r2SCAN meta-GGA gives Ca9W2O9 (I4/mmm) a magnetic moment per atom of 0.00 μ_B/atom.

HSE06 hybrid DFT gives KLa4P3Te2 (R-3m) a heat of formation of -1.73 eV/atom.